At the PBE+U level, Ag3NiB3O7 (space group #2) shows a magnetic moment of 0.14 μB/atom.
At the PBEsol level, Be3HgS2Se2 (space group #160) shows a calculated band gap of 0.44 eV.
At the PBEsol level, B2 AlRh (space group #221) shows a density of states within about 0.2 eV of the Fermi level of 0.264 states/eV per atom, a mean Fermi velocity of 5.559 10⁵ m/s, a shear modulus (Hill average) of 100.1 GPa, a Young's modulus (Hill average) of 259.7 GPa, a Poisson's ratio (Hill average) of 0.297 and a longitudinal speed of sound in a polycrystal of 6.493 km/s.
At the r2SCAN level, Ba2NbSnO6 (space group #123) (at 10 GPa) shows a density of states within about 0.2 eV of the Fermi level of 0.345 states/eV per atom.
According to HSE06, tin monosulfide (space group #62) (-0.8% biaxial strain in the (010) plane) (remark: doubtful: the k-points may have missed a band edge, or a crossing of bands) has a calculated smallest direct gap of 1.332 eV. When unstrained SnS (orthorhombic, Pnma) is measured, the smallest direct gap is 1.3 eV.
At the SevenNet-l3i5 (machine-learned potential) level, trigonal Te (space group P3221) (+1.6% uniaxial strain along [1-100], other dimensions held) shows a lowest optical phonon at the zone centre (negative if imaginary) of 54.77 cm⁻¹.
At the PET-OMAD-S (machine-learned potential) level, Hf2TiCN2 (space group #156) shows a lowest optical phonon at the zone centre (negative if imaginary) of 107.2 cm⁻¹.
According to PBE, SrZn2Ga2 (space group #129) has a formation energy of -0.35 eV/atom.
At the r2SCAN level, ordered Sn0.25Si0.75C (space group #215) (at 8 GPa) shows a volume of 11.2 Å³/atom.
At the revPBE level, VNbN2 (space group #156) (at 3 GPa) shows a density of states within about 0.2 eV of the Fermi level of 0.534 states/eV per atom and a mean Fermi velocity of 2.671 10⁵ m/s.
At the PBE+U level, BaGd2Ta2O9 (space group #41) shows a formation energy of -3.57 eV/atom.
At the r2SCAN level, L12 Cu3Ag (space group Pm-3m) (+2% biaxial strain in the (001) plane, other dimensions held) (remark: without LO-TO splitting) shows a highest zone-center phonon of 212 cm-1.